Computed values

Calculations on Sr substituting for Y in YAl in Pm-3m (1 in 16) with SCAN (remark: doubtful: it includes the strain energy of another functional's geometry) yield a substitution energy of 1.1 eV.